Computed values

Compound; Space group; Case; Method; Strain energy [meV per atom]; Stress along the uniaxial loading direction (positive for tension) [GPa]
CdCl2-type cadmium bromide; #166; +4.5% uniaxial strain along [11-20]; PBE+D3(BJ); 5.923; 1.468